DFT results

ordered Si0.5Ge0.5 (space group R-3m, #166), (0001) plane strained biaxially by +1.5%, remaining dimensions unchanged by Tersoff (force field) -> ΔE vs. the undeformed cell 6.328 meV per atom, average of the two in-plane principal stresses (tension taken as positive) 3.078 GPa